Computed values

PET-OMat-S (machine-learned potential) predicts that FeCo3 (space group Pm-3m) has a formation energy of 0.01 eV per atom. r2SCAN+D3(BJ) gives chalcopyrite CdSnAs2 (space group I-42d) (remark: doubtful: it includes the strain energy of another functional's geometry) a formation energy of -0.18 eV per atom. Measurements on it find a formation enthalpy of -60.7 kJ/mol. PET-OMat-S (machine-learned potential) gives TiMo5 (space group P2/m) a formation energy of -0.09 eV per atom. LDA gives WMoSe2Te2 (space group Pm) (remark: doubtful: it includes the strain energy of another functional's geometry) a formation energy of -0.36 eV per atom. MACE-MPA-0 (machine-learned potential) gives HfTiN (space group Cmmm) a formation energy of -1.32 eV per atom. SevenNet-l3i5+D3(BJ) (machine-learned potential) gives In3Al2P2As3 (space group R3m) a formation energy of -0.29 eV per atom. PBE predicts that In2GaB3N3P3 (space group P31m) has a formation energy of -0.22 eV per atom. PBEsol predicts that Zn5S4Se (space group R3m) has a formation energy of -0.78 eV per atom. RPBE gives PtNiGe (space group Pmmn) (remark: doubtful: it includes the strain energy of another functional's geometry) a formation energy of -0.23 eV per atom. PET-MAD-S 1.6 (machine-learned potential) gives GaAl3PSb3 (space group Amm2) a formation energy of -0.32 eV per atom. PBEsol gives SrHfNb2O8 (space group Cm) a formation energy of -3.03 eV per atom. PET-MAD-S 1.6 (machine-learned potential) gives a 2D form of InGaSe2 (space group R3m) (1L nanosheet) (remark: doubtful: it includes the strain energy of another functional's geometry) a formation energy of -0.64 eV per atom.